La8CoAg2 (C2/m) by r2SCAN meta-GGA -> slope of ln(magnetic moment) vs. ln(volume) 2.42, B 28.7 GPa
triclinic C11H10N4O3S2 (P-1, #2) by r2SCAN+rVV10 -> electron DOS effective mass 11 m_e, conduction-band effective DOS at room temperature 8.6e+20 cm^-3, gap to the next-higher conduction band 0.01 eV, hole effective mass m_h* 11 m_e, density of states effective mass of holes 10 m_e, effective density of states in the valence band at room temperature 7.9e+20 cm^-3
tetragonal Al4Si (I4/m, #87) by r2SCAN meta-GGA (remark: metallic, and in good metals electrons carry most of the heat) -> electronic contribution to the thermal conductivity at room temperature (Wiedemann–Franz law) 140 W m-1 K-1, B/G 3.37, speed of sound (longitudinal) 6.60 km/s, shear-wave speed c_s 3.04 km/s, v_m 3.43 km/s, Debye characteristic temperature 410 K, minimum lattice thermal conductivity 1.1 W m-1 K-1
monoclinic PtY2Zn2 (C2/m, #12) by r2SCAN meta-GGA -> N(E_F) with SOC 0.69 per eV per atom, cohesion energy calculated with SO coupling 3.99 eV per atom
monoclinic Ba3O6Te (P21/c, #14) by r2SCAN meta-GGA -> C11 147 GPa, C12 104 GPa, C13 67.2 GPa, C22 134 GPa, C23 53.7 GPa, C33 173 GPa
monoclinic F6SrZn2 (C2/m, #12) by HSE06 hybrid DFT -> calculated band gap E_g 6.9 eV
monoclinic K2PaSe4Tl (P2/m, #10) by r2SCAN+rVV10 -> electron effective mass m* 10.00 m_e
Zn5Al4 (I4/mmm) by r2SCAN meta-GGA -> Zn 3d PDOS at E_F (states/eV/Zn atom) 0.011, Al 3p PDOS at E_F (states/eV/Al atom) 0.30
monoclinic Ag2Cr2NiS6 (C2/m, #12) by r2SCAN meta-GGA -> shear modulus G 17.6 GPa, Young modulus 47.2 GPa, Poisson coefficient 0.34, ρ_calc 4.41 g/cc, B 34.2 GPa, universal anisotropy factor A_U 22
monoclinic Cu2GeLa2 (C2/m, #12) by r2SCAN meta-GGA -> C11 87.9 GPa, C12 55.0 GPa, C13 35.5 GPa, C22 111 GPa, C23 38.2 GPa, C33 81.4 GPa
ScZr2Ni4Ge2Si2 (Immm) by r2SCAN meta-GGA -> shear modulus G 103 GPa, Young modulus 254 GPa, Poisson coefficient 0.24, ρ_calc 6.89 g/cc, B 161 GPa, universal anisotropy factor A_U 0.06
tetragonal Ca5In4Mg (P4/mmm, #123) by r2SCAN meta-GGA -> avg. Bader charge (Ca) 1.29 e, avg. Bader charge (Mg) -0.86 e, avg. Bader charge (In) -1.39 e
tetragonal MgPt6Zn (P4/mmm, #123) by r2SCAN meta-GGA -> mean ε2 over 800–2500 nm (interband only, no Drude term) 39
monoclinic CuLi5Te3 (C2/c, #15) by r2SCAN meta-GGA -> average Bader volume per Li atom 4.0 Å^3, average Bader volume per Cu atom 18.7 Å^3, average Bader volume per Te atom 53.0 Å^3
monoclinic AcAl3EuO7 (P21, #4) by r2SCAN meta-GGA -> E above hull 0.0 meV/atom, E_coh per atom 6.45 eV per atom, ρ_calc 5.67 g/cc, spin-orbit-corrected formation energy per atom -3.422 eV per atom
Pd3Ag4Bi (I4/mmm) by r2SCAN meta-GGA -> E_form -0.1 eV per atom